Computed values

Task: estimate the r²SCAN result for a neutral V_Fe center in ZrFeGa5 intermetallic (space group P4/mmm) (28-atom supercell).
Answer: density of states within about 0.4 eV of the Fermi energy 0.378 states/eV per atom

Task: estimate the HSE result for a Co_Ni center in PtNi3 intermetallic (space group P6_3/mmc) (1 in every 18 substituted) (remark: doubtful: the cells may be in different spin or electronic states, so their differences needn't come from the stated change).
Answer: density of states within about 0.4 eV of the Fermi energy 0.317 states/eV per atom, spin polarisation in the vicinity of the Fermi level -42.76 %, net spin magnetization integrated over the cell 20.48 Bohr magnetons and largest atomic spin magnetic moment 2.347 Bohr magnetons

Task: estimate the r2SCAN+SOC result for a Ti_W center in hafnium tantalum tungsten silicide HfTaW2Si2 (space group Fmm2) (with 12.5% titanium).
Answer: density of states within about 0.4 eV of the Fermi energy 0.584 states/eV per atom

Q: What does HISS give for a neutral V_Co center in TaIrCo4 intermetallic (space group F-43m) (24-atom supercell) (remark: doubtful: the run may have ended in a false, metastable or unconverged electronic or spin state)?
A: The density of states within about 0.4 eV of the Fermi energy is 0.214 states/eV per atom, the spin polarisation in the vicinity of the Fermi level is -43.73 % and the net spin magnetization integrated over the cell is 30.86 Bohr magnetons.

Q: What does r2SCAN+D3(BJ) give for an Al_Nb center (site 3 of 3) in 4H-NbSe2 (1 in every 12 substituted)?
A: The density of states within about 0.4 eV of the Fermi energy is 0.671 states/eV per atom.

Q: What does GGA-PBEsol give for a Mo_Ta center in cubic Laves phase TaCr2 (1 in every 8 substituted)?
A: The density of states within about 0.4 eV of the Fermi energy is 1.116 states/eV per atom.

Task: estimate the N12 result for a neutral Sc_Ga center (site 2 of 3) in Sc6InGa5 intermetallic (space group Immm) (24-atom supercell).
Answer: density of states within about 0.4 eV of the Fermi energy 0.792 states/eV per atom

Q: What does r²SCAN give for an Al_Zn center in Y2Co2Zn intermetallic (space group P4/mbm) (1 in every 6 substituted)?
A: The density of states within about 0.4 eV of the Fermi energy is 0.818 states/eV per atom, the spin polarisation in the vicinity of the Fermi level is -34.09 %, the net spin magnetization integrated over the cell is 12.06 Bohr magnetons and the largest atomic spin magnetic moment is 1.509 Bohr magnetons.

Q: What does OFR2 give for C2 Pb1 Sn5 (space group Pmm2)?
A: The density of states within about 0.4 eV of the Fermi energy is 0.374 states/eV per atom.

Q: What does HSE give for Sc substituting for Yb in YbIr2 (space group Fd-3m) (1 in 8)?
A: The density of states within about 0.4 eV of the Fermi energy is 0.439 states/eV per atom.

Task: estimate the r²SCAN result for the nickel zirconium germanide Ni2Zr2Ge3 (space group P2_1/m).
Answer: density of states within about 0.4 eV of the Fermi energy 0.447 states/eV per atom

Q: What does HISS give for Ca3Pd2Ag7 intermetallic (space group C2/m)?
A: The density of states within about 0.4 eV of the Fermi energy is 0.314 states/eV per atom.

Task: estimate the r2SCAN-L result for rock-salt HfN (space group Fm-3m).
Answer: density of states within about 0.4 eV of the Fermi energy 0.300 states/eV per atom

Task: estimate the r²SCAN result for Zr5AlSn3 intermetallic (space group P6_3/mcm).
Answer: density of states within about 0.4 eV of the Fermi energy 0.619 states/eV per atom

Task: estimate the r2SCAN+SOC result for the indium telluride In3Te4 (space group R-3m).
Answer: density of states within about 0.4 eV of the Fermi energy 0.211 states/eV per atom

Task: estimate the r2SCAN+D3(BJ) result for a neutral V_Sc center (next to 1 C and 2 N) in C1 N1 Sc4 (space group P2/m) (24-atom supercell).
Answer: density of states within about 0.4 eV of the Fermi energy 0.668 states/eV per atom

Q: What does r²SCAN give for a Co_Rh center in Ca2LaRh intermetallic (space group Cmcm) (1 in every 6 substituted)?
A: The density of states within about 0.4 eV of the Fermi energy is 0.735 states/eV per atom.

Q: What does rev-vdW-DF2 give for an Au_Pt center in B20 PtAl (space group P2_13) (1 in every 32 substituted)?
A: The density of states within about 0.4 eV of the Fermi energy is 0.163 states/eV per atom.

Task: estimate the r2SCAN+D3(BJ)+SOC result for a Li_Sn center in D019 Ti3Sn (space group P6_3/mmc) (1 in every 6 substituted).
Answer: density of states within about 0.4 eV of the Fermi energy 1.020 states/eV per atom

Q: What does HSE give for a neutral Sc vacancy (18-fold site) in Sc2Ni12P7 (space group P-6) (42-atom cell)?
A: The density of states within about 0.4 eV of the Fermi energy is 0.387 states/eV per atom.

Task: estimate the r²SCAN result for a Tl_Ga center in Ti2GaC MAX phase (1 in every 8 substituted).
Answer: density of states within about 0.4 eV of the Fermi energy 0.355 states/eV per atom

Task: estimate the HSE result for a Nb_Ta center in TaIr4Al5 intermetallic (space group P4/mmm) (1 in every 4 substituted).
Answer: density of states within about 0.4 eV of the Fermi energy 0.178 states/eV per atom

Task: estimate the LDA result for Al substituting for Pt in CaYPt2 (space group Fm-3m) (1 in 16).
Answer: density of states within about 0.4 eV of the Fermi energy 0.475 states/eV per atom

Q: What does HSE give for Ga substituting for Si (site 1 of 2) in TiMo2Si2C5 (space group P3m1) (1 in 8)?
A: The density of states within about 0.4 eV of the Fermi energy is 0.348 states/eV per atom.